Computed values

| Crystal | Space group | System | observed | Functional | Remark | Result |
|---|---|---|---|---|---|---|
| fluorite ThO2 | - | biaxial ε∥ = -1%, (001) plane | unstrained ThO2 (Fm-3m): electronic permittivity 4.3 (square of refractive index above lattice frequencies), refractive index 2.2 (visible spectrum) | r2SCAN | - | softest optical mode frequency at q = 0 (negative if unstable) 280.2 1/cm; average high-frequency dielectric constant 4.519; zero-frequency electronic refractive index (directional average) 2.126; extraordinary minus ordinary refractive index 0.017 |
| TlI-type AgCl | Cmcm | - | - | r2SCAN | doubtful: it includes the strain energy of another functional's geometry | energy relative to the rock-salt phase 29.17 meV per atom |